| Formula | System | Method | In-O bond length of the newly formed bond in the product [Å] |
|---|---|---|---|
| hydroxylated monoclinic-phase HfO$_2$ (-111), OH site density 2.3 per nm² terminal plus 2.3 per nm² bridging | reaction O-H* + InMe3 → O-InMe2* + CH4 (first ligand exchange), lateral cell area of 1.31 nm² | r2SCAN+rVV10 | 2.17 |